{"compound": "beryllium silicon nitride", "space_group": "P-4m2", "system": "carriers: holes, per-atom: 0.1", "method": "PBEsol", "superconducting temperature with 0.1 holes per atom [K]": 22.4, "superconducting temperature by anisotropic theory with 0.1 holes per atom [K]": 24.9, "electron-phonon coupling λ with 0.1 holes per atom": 0.74, "logarithmic mean energy of the phonons that couple with 0.1 holes per atom [meV]": 50.7}
{"compound": "NaMo3Tc3Te3Se3S2", "space_group": "R3", "system": "carriers: holes, per-atom: 0.1", "method": "PBEsol", "superconducting temperature with 0.1 holes per atom [K]": 33.2, "superconducting temperature by anisotropic theory with 0.1 holes per atom [K]": 31.4, "electron-phonon coupling λ with 0.1 holes per atom": 3.48, "logarithmic mean energy of the phonons that couple with 0.1 holes per atom [meV]": 9.9}
{"compound": "Hg2SiSe4", "space_group": "I-42m", "system": "carriers: holes, per-atom: 0.1", "method": "PBEsol", "superconducting temperature with 0.1 holes per atom [K]": 6.2, "superconducting temperature by anisotropic theory with 0.1 holes per atom [K]": 6.8, "electron-phonon coupling λ with 0.1 holes per atom": 1.24, "logarithmic mean energy of the phonons that couple with 0.1 holes per atom [meV]": 5.7}
{"compound": "arsenopyrite-type RhP2", "space_group": "P21/c", "system": "carriers: holes, per-atom: 0.1", "method": "PBEsol", "superconducting temperature with 0.1 holes per atom [K]": 7.6, "superconducting temperature by anisotropic theory with 0.1 holes per atom [K]": 8.3, "electron-phonon coupling λ with 0.1 holes per atom": 0.69, "logarithmic mean energy of the phonons that couple with 0.1 holes per atom [meV]": 20.7}
{"compound": "c-zirconium(IV) nitride", "space_group": "I-43d", "system": "carriers: holes, per-atom: 0.1", "method": "PBEsol", "superconducting temperature with 0.1 holes per atom [K]": 6.6, "superconducting temperature by anisotropic theory with 0.1 holes per atom [K]": 6.9, "electron-phonon coupling λ with 0.1 holes per atom": 0.58, "logarithmic mean energy of the phonons that couple with 0.1 holes per atom [meV]": 32.1}